First-principles data

Formula, Space group, System, Theory, Theoretical electronic band gap [eV]
C₁₀H₈N₂, P2₁/c, "ε_[001] = +3%, uniaxial", LDA, 3.12